Computed values

Calculations on HgZn₂Te₃ (I2₁2₁2₁) with DFT (r2SCAN) yield a mean interatomic distance between mercury and its 4 nearest neighbouring atoms of 2.857 Å. With DFT (r2SCAN), we obtain for HgZn₂CdSeTe₃ (Cm) a mean interatomic distance between mercury and its 4 nearest neighbouring atoms of 2.794 Å and a mean interatomic distance between zinc and its 4 nearest neighbouring atoms of 2.621 Å.